First-principles data

r2SCAN + Landauer transport run on asymmetric Σ3 [1-10] tilt grain boundary with (7 7 -11)/(-5 -5 13) boundary planes in fcc Ir (remark: this method missed its lab check; may not be converged) finished: RA product = 0.638 fΩ m², mean reflection coefficient for electrons arriving from the (7 7 -11) grain = 55.0 %, mean reflection coefficient for electrons arriving from the (-5 -5 13) grain = 56.7 %, G/A (Landauer) = 0.8753 ×10¹⁵ S/m²
PBEsol+SOC + Landauer transport run on Au (fcc) STGB Σ13 [001] (320) (remark: the same calculation in r2SCAN missed its lab check) finished: RA product = 0.172 fΩ m², ⟨R⟩, average electron reflection probability = 13.3 %, G/A (Landauer) = 0.7753 ×10¹⁵ S/m²
r2SCAN + Landauer transport run on asymmetric Σ3 [1-10] tilt grain boundary with (55-7)/(-1-13) boundary planes in fcc Cu (remark: this method missed its lab check) finished: RA product = 0.117 fΩ m², mean reflection coefficient for electrons arriving from the (55-7) grain = 10.9 %, mean reflection coefficient for electrons arriving from the (-1-13) grain = 12.4 %, G/A (Landauer) = 0.9946 ×10¹⁵ S/m²
r2SCAN + Landauer transport run on Σ17 (530)[001] symmetric tilt grain boundary in rock-salt TiN (remark: this method missed its lab check on pure metals' clean boundaries; may not be converged) finished: RA product = 0.881 fΩ m², ⟨R⟩, average electron reflection probability = 52.1 %, G/A (Landauer) = 0.5920 ×10¹⁵ S/m²
r2SCAN + Landauer transport run on the Σ33 (441)[1-10] symmetric tilt grain boundary in fcc Al (remark: this method missed its lab check) finished: RA product = 0.337 fΩ m², ⟨R⟩, average electron reflection probability = 31.5 %, G/A (Landauer) = 0.9373 ×10¹⁵ S/m²
PBEsol + Landauer transport run on junction of two bcc Mo(110) electrodes separated by F at 3.6 atoms per nm², lower layer first, close-packed rows parallel (remark: the same calculation in r2SCAN missed its lab check on sharp joins of pure metals; an idealized interface) finished: RA product = 0.370 fΩ m², ⟨R⟩, average electron reflection probability = 30.7 %, G/A (Landauer) = 0.8277 ×10¹⁵ S/m²
PBEsol + Landauer transport run on [1-100] symmetric tilt grain boundary with boundary plane (22-43) in hcp Os (remark: the same calculation in r2SCAN missed its lab check) finished: RA product = 0.821 fΩ m², ⟨R⟩, average electron reflection probability = 52.3 %, G/A (Landauer) = 0.6368 ×10¹⁵ S/m²
r2SCAN + Landauer transport run on the fcc Cu(111) / CsCl-type NiAl(110) junction, listed from the bottom up, matched at 20:9 surface cells, strained by up to 2%, each crystal's close-packed rows turned from the last one's by 14° (remark: this method missed its lab check on sharp joins of pure metals; an idealized interface) finished: RA product = 0.364 fΩ m², average probability that an electron coming from the lower Cu is reflected = 31.4 %, mean interface reflection probability for electrons from the upper NiAl = 24.5 %, G/A (Landauer) = 0.7671 ×10¹⁵ S/m²
LAK + Landauer transport run on C11b MoSi2(110) / 4 atomic planes of rock-salt TiN(001) / C11b MoSi2(110) junction, films in order from the bottom, supercell of 6/12/6 surface cells, strained ≤ 2.5% to match, close-packed rows of each film at 3° then 3° to those of the film below (remark: the same calculation in r2SCAN missed its lab check on sharp joins of pure metals; an idealized interface; sensitive to the cell, as the crystal has few channels) finished: RA product = 14.3 fΩ m², ⟨R⟩, average electron reflection probability = 59.6 %, G/A (Landauer) = 0.04160 ×10¹⁵ S/m²
LAK + Landauer transport run on metal stack of fcc Rh(111), 2 atomic planes of hexagonal close-packed Ru(0001), and fcc Rh(111), stack order bottom-up, strains within 0.4%, close-packed directions coincident, electrodes aligned (remark: the same calculation in r2SCAN missed its lab check on sharp joins of pure metals; an idealized interface) finished: RA product = 0.327 fΩ m², ⟨R⟩, average electron reflection probability = 42.1 %, G/A (Landauer) = 1.287 ×10¹⁵ S/m²
LAK + Landauer transport run on hcp Ru(0001)/12.3 C atoms per nm²/hcp Ru(0001) junction, lower layer first, close-packed rows parallel (remark: the same calculation in r2SCAN missed its lab check on sharp joins of pure metals; an idealized interface) finished: RA product = 0.577 fΩ m², ⟨R⟩, average electron reflection probability = 49.6 %, G/A (Landauer) = 0.8602 ×10¹⁵ S/m²
r2SCAN + Landauer transport run on junction with 4 monolayers of bcc W(110) between two fcc Rh(111) electrodes, films in order from the bottom, supercell of 6/5/6 surface cells, strained ≤ 2.6% to match, close-packed rows of each film at 19° then 19° to those of the film below, lower and upper leads as twin variants (remark: this method missed its lab check on sharp joins of pure metals; an idealized interface; it has moments that may be an artifact) finished: RA product = 2.07 fΩ m², ⟨R⟩, average electron reflection probability = 82.2 %, G/A (Landauer) = 0.3974 ×10¹⁵ S/m²
r2SCAN + Landauer transport run on the fcc Cu(111) / 2.7 O atoms per nm² / hcp Ru(0001) junction, listed from the bottom up, matched at 13:12 surface cells, strained by up to 1.4%, each crystal's close-packed rows turned from the last one's by 16° (remark: this method missed its lab check on sharp joins of pure metals; an idealized interface; a lower structure may exist) finished: RA product = 0.961 fΩ m², average probability that an electron coming from the lower Cu is reflected = 47.0 %, mean electron reflectance for downward incidence from the upper Ru = 66.0 %, G/A (Landauer) = 0.5882 ×10¹⁵ S/m²
r2SCAN + Landauer transport run on bcc Mo(110)/N-terminated NaCl-type TiN(111) (15 atomic layers)/bcc Mo(110) stack, bottom-to-top order, commensurate at 10:9:10 surface unit cells, ≤0.9% strain, close-packed directions aligned (remark: this method missed its lab check on sharp joins of pure metals; an idealized interface) finished: RA product = 2.23 fΩ m², ⟨R⟩, average electron reflection probability = 71.9 %, G/A (Landauer) = 0.3219 ×10¹⁵ S/m²
PBEsol + Landauer transport run on asymmetric 38.8° grain boundary (-8 -11 10)/(16 -5 -2) (Σ95) in CsCl-type RuAl (remark: the same calculation in r2SCAN missed its lab check on pure metals' clean boundaries; a form of nearly equal energy has another resistance) finished: RA product = 1.44 fΩ m², mean reflection coefficient for electrons arriving from the (-8 -11 10) grain = 66.8 %, mean reflection coefficient for electrons arriving from the (16 -5 -2) grain = 65.1 %, G/A (Landauer) = 0.4589 ×10¹⁵ S/m²
r2SCAN + Landauer transport run on face-centred cubic Rh(111) contact with a 4-atomic-layer rocksalt-structure TiC(001) interlayer, films in order from the bottom, supercell of 15/10/15 surface cells, strained ≤ 1.4% to match, close-packed rows of each film at 4° then 4° to those of the film below, lower and upper leads as twin variants (remark: this method missed its lab check on sharp joins of pure metals; an idealized interface; it has moments that may be an artifact) finished: RA product = 3.21 fΩ m², ⟨R⟩, average electron reflection probability = 87.7 %, G/A (Landauer) = 0.2734 ×10¹⁵ S/m²